First-principles data

| Compound | System | Theory | Remark | Energy relative to AbbA BaaB stacking [meV per unit cell] | Interlayer spacing between the facing atomic planes [Å] |
|---|---|---|---|---|---|
| antiparallel bilayer of GaSe-type GaTe in AbbA AccA stacking | stacking order: bottom → top, anions: uppercase | rev-vdW-DF2 | not checked against measurements; sensitive to the choice of valence shells | 84.10 | 4.218 |